Comparing methods with experiment: density

### gratonite (Pb9As4S15)
| source | value | notes |
|---|---|---|
| r²SCAN+rVV10 | 6.17 g/cm³ | calculated |
| experiment | 6.17 g/cm³ | gratonite, calculated from X-ray cell |

### Th2N2S (P-3m1)
| source | value | notes |
|---|---|---|
| DFT-HSE06 | 9.07 g/cm³ | calculated |
| r²SCAN+rVV10 | 9.04 g/cm³ | calculated |
| DFT-r2SCAN | 8.96 g/cm³ | calculated |
| r²SCANh | 8.98 g/cm³ | calculated |
| DFT-PBE | 8.96 g/cm³ | calculated |
| experiment | 9.04 g/cm³ | Ce2O2S type, X-ray density, X-ray diffraction |

### elpasolite Rb2KAlF6
| source | value | notes |
|---|---|---|
| DFT-PBE | 3.39 g/cm³ | calculated |
| experiment | 3.554 g/cm³ | elpasolite, single crystal, 293 K, X-ray density, single-crystal X-ray diffraction |

### PuAl2 (Fd-3m)
| source | value | notes |
|---|---|---|
| DFT-r2SCAN | 8.24 g/cm³ | calculated |
| experiment | 8.06 g/cm³ | Cu2Mg type, X-ray |

### MoSe2 (P63/mmc)
| source | value | notes |
|---|---|---|
| HSE06+D3 | 7.46 g/cm³ | calculated |
| experiment | 6.9 g/cm³ | hexagonal, 298 K |
| experiment | 6.98 g/cm³ | 2H |

### LaCo5P3 (Cmcm)
| source | value | notes |
|---|---|---|
| DFT-r2SCAN | 7.42 g/cm³ | calculated |
| experiment | 7.22 g/cm³ | X-ray density, X-ray diffraction |

### ReBe22 (Fd-3m)
| source | value | notes |
|---|---|---|
| DFT-r2SCAN | 3.37 g/cm³ | calculated |
| experiment | 3.304 g/cm³ | X-ray density |

### cotunnite-type PbBr2 (Pnma)
| source | value | notes |
|---|---|---|
| DFT-r2SCAN | 6.44 g/cm³ | calculated |
| HSE06+D3 | 6.9 g/cm³ | calculated |
| r²SCAN+rVV10 | 6.73 g/cm³ | calculated |
| HSEsol | 6.75 g/cm³ | calculated |
| DFT-PBEsol | 6.818 g/cm³ | calculated |
| experiment | 6.67 g/cm³ | - |